{"compound": "SnGeSb₄Te₈", "space_group": "C2/m, No. 12", "system": "-2.4% isotropic strain within the (100) plane", "method": "PBE", "cell parameter a [Å]": 27.16, "b [Å]": 4.207, "unit-cell parameter c [Å]": 7.477, "crystallographic density D_x [g/cm^3]": 6.635, "average nearest-neighbor distance ⟨d_NN⟩ [Å]": 2.970, "minimum distance from Te to its nearest neighbors [Å]": 2.948}
{"compound": "Cd4HfSnO8", "space_group": "P2/m", "method": "HSE06@PBE", "calculated E_g [eV]": 2.21}
{"compound": "wurtzite gallium arsenide", "space_group": "P6₃mc, No. 186", "method": "GW (G0W0 from PBE)", "calculated min. direct gap [eV]": 1.180, "expt.": "GaAs (zincblende, F-43m): band gap = 1.43 eV"}
{"compound": "LiMgFeF6", "space_group": "P-31c", "method": "PBE+U", "atomic volume [Å³ per atom]": 11.0}